| formula | space group | case | theory | remark | result |
|---|---|---|---|---|---|
| 3C-GaP | - | complex of Si replacing Ga and a H interstitial defect, charge +1, spin 1/2, about C3v symmetry, nucleus: P with 1 H at 1.62 Å and 3 Ga at 2.34 Å, with the most spin | r2SCAN on HSE06 geometries | this charge is never the stable one | net spin on the atom (in its Voronoi cell) 0.362 electrons |
| hydroxylated monoclinic HfO2(001), with 7.6 bridging OH per nm² | - | surface Hf atom (bonded to 6 O, and to N of the adsorbate; 1.1 Å below the adsorbate-free surface's top heavy atom; one of 2 alike) beside the adsorbed product of the step O-H* + Ta(NMe2)5 → O-Ta(NMe2)4* + HNMe2, coverage 0.95 per nm² | r2SCAN ΔSCF on r2SCAN+rVV10 geometries | its lab check passed, but had no case like this; its calibration, in a metal, may not carry over; the product may have lower forms; less sure for a transition metal in a compound | core-level Hf 4f7/2 binding energy (from the vacuum level of the adsorbate-free surface, calibrated to one measured line) 21.17 eV |
| amorphous GeSe | - | reaction Ge-Ge + H2S → Ge-SH + H-Ge of one molecule with one Ge-Ge bond, at the bond with the lowest transition state found | rev-vdW-DF2 on r2SCAN+rVV10 geometries | barely checked against measurements; a learned potential made the glass; probably about 0.2 eV too low, to judge by coupled cluster on molecules | activation barrier (from the molecule's lowest state beside the bond) 0.52 eV |
| clean (0001) face of α-phase Al₂O₃ | - | band of the rock of CH3 bonded to Si (the highest in wavenumber of 4 such; 3 modes per cell) at the reacting site after the step SiMe3Cl → SiMe3* + Cl*, simulation cell of 1.4 nm² | GGA-PBEsol | such values missed their lab check in r2SCAN+rVV10; other bonds also changed, which the equation doesn't show; the product may have lower forms | harmonic wavenumber (intensity-weighted mean) 830 cm-1 |
| H₃PO₄-aided aqueous reaction of water with the SiGe model cluster SiH(OH)₂-GeH₃ that breaks the Si–Ge bond | - | plus 3 explicit H2O, etchant conc. 1 M, proceeding associatively | LC-ωPBE-D3(BJ)/SMD//B3LYP-D4 | this method missed its lab check; the change with temperature is unreliable; ωB97M-V's barriers for Ge and SiGe are far above those from measured etch rates | log10 of the Eyring rate per bond in s⁻¹ (80 °C, 1 mol/L of etchant) -3.8; log10 of the Eyring rate per bond in s⁻¹ (160 °C, 1 mol/L of etchant) -2.7 |
| 4H-SiC(0001) with 1 ML of OH atop the surface Si atoms | - | band of the Si-O stretch of OH bonded to Si (mixed with the rock of CH3 bonded to Si; 2 modes per cell) at the reacting site after the step O-H* + SiMe3(NMe2) → O-SiMe3* + HNMe2, simulation cell of 1.0 nm² | GGA-PBEsol | an idealized termination; the product may have lower forms | harmonic wavenumber (intensity-weighted mean) 836 cm-1 |
| solid Fe(C5H4F)2 (C5H4F has SMILES Fc1cc[cH-]c1) | - | molecular crystal, space group P21/c, 4 formula units per primitive cell | PBE0-D4//rev-vdW-DF2 | the same calculation in rev-vdW-DF2 missed its lab check on differences between like compounds; melting and decomposition are ignored; this method overstates metal-organics' vapor pressures, on average over tenfold | log10 of the vapor pressure in Pa (0 °C) 2.0; log10 of the vapor pressure in Pa (25 °C) 3.1; log10 of the vapor pressure in Pa (50 °C) 4.1; log10 of the vapor pressure in Pa (100 °C) 5.6; sublimation temperature at a vapor pressure of 1 Torr 276 K |
| Si₂Cl₆* → SiCl₂SiCl₃* + Cl* over Si-terminated tetragonal MoSi₂(112) in the presence of 8.1 CO per nm² | - | A = 1.24 nm² | rev-vdW-DF2 | this method missed its lab check on clean surfaces' barriers; the layer has a lower arrangement that the search missed; the surface itself rearranges; the layer rearranges into a lower form than its reference; may include a further rebuilding of the surface; only an estimate, as no saddle converged; the clean surface's value is doubtful; it binds differently on the clean surface | energy of the transition state less that on the clean surface, both relative to the gas 1.37 eV |
| N2O adsorbed on Ir(111) precovered with 1.9 (EtCp) per nm² | - | 1.61 nm² cell | rev-vdW-DF2 | this method missed its lab check on clean surfaces; the clean surface's cell may differ in width | change in adsorption energy from the clean surface (positive if weaker) -0.29 eV |
| (2×1)-reconstructed Si₀.₅Ge₀.₅(100) surface with each dimer atom terminated by one hydrogen atom | - | etch step (*Si)GeH3 + *Ge-H → *Si + *Ge + GeH4(g) (GeH4 leaving, with a neighbour's H; once the site has reacted with 2 H2), initial d(Ge-H) = 1.53, 1.53, 1.54 Å and d(Ge-Si) = 2.40 Å at the reacting Ge, 2.40 Å bond broken, cell area 1.22 nm² | r2SCAN+rVV10 | one random arrangement of the alloy | change in the cell's outward dipole (at the transition state, from the surface before the step) 0.04 e Å; Hirshfeld charge of the reacting Si atom (at the transition state) 0.01 e; Hirshfeld charge of the reacting H atom (at the transition state) -0.07 e |
| HfZrO₄ (hafnium zirconium oxide) | Pc, monoclinic | F replacing O, polar ortho. phase, Hf and Zr (001) planes stacked alternately, O site of coordination number 3, net charge 0, C1 defect symmetry | r²SCAN | - | bond length F-Zr (the shortest at the defect) 2.201 Å; net spin moment 1 μB |
| amorphous 2:3:1 indium-gallium-zinc oxide | - | O atom (neighbours Ga at 1.85 Å (which has 4 O), Ga at 1.91 Å (4 O), In at 2.29 Å (5 O); 1.82 Å from the defect) at an O vacancy (charge +2; the missing O was bonded to 1 In, 2 Ga and 1 Zn; nearest metals Ga at 1.9 Å, Ga at 2.2 Å, Zn at 2.3 Å, In at 2.7 Å and Ga at 3.0 Å) | LAK with a full core hole on r2SCAN geometries | such values missed their lab check; a learned potential made the glass | shift of the onset of the O K-edge absorption (relative to the same atom without the defect) 0.11 eV; shift of the centroid of the O K-edge absorption (relative to the same atom without the defect) -0.15 eV |
| non-crystalline In-Ga oxide of metal composition In:Ga = 1:2 | - | O atom (neighbours Ga at 1.81 Å (which has 4 O), Ga at 1.95 Å (5 O), In at 2.22 Å (6 O); 2.66 Å from the defect) at an O vacancy (charge 0; the missing O was bonded to 1 In and 3 Ga; nearest metals Ga at 1.6 Å, Ga at 1.7 Å, Ga at 2.3 Å, In at 2.7 Å and Ga at 3.2 Å) | LAK with a full core hole on r2SCAN geometries | such values missed their lab check; a learned potential made the glass | shift of the onset of the O K-edge absorption (relative to the same atom without the defect) -0.59 eV; shift of the centroid of the O K-edge absorption (relative to the same atom without the defect) -0.18 eV |
| clean C54 TiSi₂(001) surface | - | Ti atom (in C6H18N3Ti; bonded to 3 N and H, and to 2 Si of the surface) of reacted TiCp(NMe2)3 (split into C6H18N3Ti (on Si and Ti) and C5H5 (on Ti)), surface coverage 0.64 nm⁻² | r2SCAN+rVV10 | the thin slab distorts; the surface is metastable, as it has a lower form; other products may be lower | shortest bond length Ti-N 1.98 Å; longest bond length Ti-N 2.19 Å; bond length Ti-H 2.20 Å; shortest bond length Ti-Si (to the surface) 2.52 Å; longest bond length Ti-Si (to the surface) 2.72 Å; height above the adsorbate-free surface's top heavy atom 2.2 Å |
| unpassivated TiN(100) surface | - | reaction CoCp(CO)2 → Co(C5H5)(CO)* + CO* (dissociative adsorption), surface supercell of 1.16 nm² | r2SCAN+rVV10 | - | Co-C distance at the transition state (a bond that the reaction breaks) 2.75 Å; lower bound on the transition state's imaginary frequency 75 cm-1 |
| (111) CdF₂ surface | - | top Cd atom (originally bonded to 7 F) carrying 1 py (py = pyridine), cell area 1.50 nm² | r2SCAN+rVV10 | - | Bader charge of the Cd atom 1.48 e; total Bader charge of the ligands 0.14 e; outward displacement of the Cd atom 0.14 Å; length of the Cd atom's shortest bond to the surface 2.31 Å; number of the Cd atom's remaining bonds to the surface 7 |